Computed values

## gas-phase dissociation WO2(OMe)2⁺ → WO2(OMe)⁺ + OCH3
ωB97M-V//ωB97X-D3(BJ) results
remark: not checked against measurements
reaction energy for dissociation at 0 K: 3.34 eV

## amorphous InGaZnO4, O vacancy (charge +1; the missing O was bonded to 1 In, 1 Ga and 1 Zn; nearest metals Ga at 1.7 Å, Zn at 2.1 Å, In at 2.4 Å, Zn at 3.0 Å and Ga at 3.5 Å)
HSE06 on r2SCAN geometries results
remark: not checked against measurements; a learned potential made the glass; this form is never the stable one in HSE06
RMS field spread σ_B of the whole In, Ga and H EPR hyperfine pattern about its center of gravity: 87.9 mT
residual In, Ga and H hyperfine-induced ESR width without the dominant nucleus (SD of the full spectrum about its centre): 21.9 mT
spin-density participation ratio normalised to a cell of about 170 atoms: 0.031

## the gas-phase dissociative ionization e⁻ + Ir(acac)(C2H4) → Ir(C2H4) + acac⁺ (rearranged) + 2 e⁻, acac: acetylacetonato
r2SCAN-D4//ωB97X-D3(BJ) results
remark: not checked against measurements
thermodynamic threshold energy at 0 K: 12.24 eV

## bare TiN(100), reaction toluidine → C7H8N* + H* (by C-H scission, on the surface's metal atoms; toluidine = p-toluidine), 1.16 nm² cell
r2SCAN+rVV10 results
d_TS(C–H) of the bond cleaved in the reaction: 1.63 Å
lower bound on ν_imag of the transition state: 827 cm^-1
ZPE correction to E_TS (reference: separated reactants): -0.16 eV

## e + TaF3Cl2 → F + TaF2Cl2+ + 2e (dissociative ionization, gas phase)
CCSD(T)//ωB97X-D3(BJ) results
remark: not checked against measurements
thermodynamic threshold energy at 0 K: 13.10 eV

## amorphous Si36N22C28H54 (SiCN:H, [H] = 39 at.%), reaction Si-C + HF → Si-F + H-C of one molecule with one Si-C bond, mean over 3 typical bonds
r2SCAN on r2SCAN+rVV10 geometries results
remark: the same calculation in r2SCAN+rVV10 missed its lab check on reaction energies; the glass is a bond-switching model
overall reaction energy from the free gas molecule and guest-free glass to the product (negative if downhill): -0.19 eV

## initially bare W(110), after adsorbing 1.2 O per nm², reaction 1/2 O2(g) → O(surface), 0.85 nm² cell
RPBE//r2SCAN+rVV10 results
remark: r2SCAN+rVV10 missed its lab check
average reaction energy from zero to this coverage: -3.81 eV

## wurtzite Zn0.67Mg0.33O:Sn with 4.17% cation-site substitution and 4.17% of cation sites vacant for charge compensation, stress-free, one quasi-random Zn28Mg16Sn2O48 cell
PBEsol results
remark: the same calculation in HSE06 missed its lab check
theoretical E_g (counting any defect levels): 1.19 eV

## TiO2 in the rutile structure with In on 1 of the Ti sites and F on 1 of the O sites in 8 formula units, lowest arrangement found, stress-free, space group Cm, the ideal rutile cell's axes a ≤ b
r2SCAN+rVV10 results
remark: not checked against measurements
cell parameter a: 4.635 Å
cell length b: 4.635 Å
lattice parameter c: 3.003 Å
V_cell/Z: 32.25 Å3
largest cell-angle deviation Δθ_max from 90°: 1.4 °

## CO2 on hydroxylated bixbyite Y2O3(111) with 3.1 bridging OH per nm², coverage 0.52 per nm², intact
r2SCAN+rVV10 results
remark: not checked against measurements
adsorption energy (negative if bound): -1.78 eV

## SiCl2SiCl3* → SiCl3* + SiCl2* on Si-terminated tetragonal MoSi2(112)
optB88-vdW//rev-vdW-DF2 results
remark: not checked against measurements
energy change of the surface reaction, each species adsorbed on its own: -0.43 eV

## amorphous Al2O3 with 7.2 OH/nm², reaction OH* + aniline → NHPh* + H2O, 1.11 nm² cell, gas at 10 Pa
transition-state theory on rev-vdW-DF2//r2SCAN+rVV10 results
remark: this method missed its lab check on sticking probabilities; one patch of a glass that a learned potential made; the slab has a lower form
Arrhenius parameter E_a for the rate constant from the adsorbed state at 250 °C: 1.42 eV
log k (base 10, k in s⁻¹) for the surface reaction from the adsorbed state at 250 °C: -1.1
log10 of the rate constant of the reverse reaction in s⁻¹ at 250 °C: 8.2
log10 of the reaction probability per impingement at T = 250 °C: -7.7